Computed values

We ran DFT (r2SCAN) on AlBGa₂N₄ (P4̄2m, #111) (remark: without LO-TO splitting) and found that its maximum zone-center phonon frequency (no LO-TO splitting) is 767 cm-1.
We ran BEEF-vdW on ZrGe2 (P21/m) and found that its density of electronic states g(E) within roughly 0.4 eV on either side of the Fermi level is 0.301 states/eV per atom.
When CN₂Nb₂Ta₂ (Imm2, #44) is calculated with SG4, the atomic volume is 11.8 A^3/atom.
Experimentally, unstrained AgAlS2 (chalcopyrite, I-42d) has a band gap of 3.13 eV. We ran hybrid DFT (HSE06) on chalcopyrite AgAlS₂ (+2.4% biaxial strain in (110), no Poisson relaxation) and found that its calculated minimum direct energy gap is 3.042 eV, its ΔE vs. the undeformed cell is 10.88 meV per atom and its half-trace of the in-plane stress tensor (compression negative) is 3.275 GPa.
We ran r2SCAN+rVV10+SOC on Cl₆CsInNa₂ (R3, #146) and found that its formation enthalpy is -1.90 eV atom⁻¹.
We ran hybrid DFT (HSE06) on CdGeSe2 (P4/mmm) (remark: without LO-TO splitting) and found that its maximum zone-center phonon frequency (no LO-TO splitting) is 154 cm-1.
We ran PBEsol+D3(BJ) on ordered MgS₀.₂₅Te₀.₇₅ (Pmn2₁, #31) and found that its formation enthalpy is -0.94 eV atom⁻¹.
When Ti4CN3 (I4/mmm) is calculated with hybrid DFT (HSE06), the formation enthalpy is -1.68 eV atom⁻¹.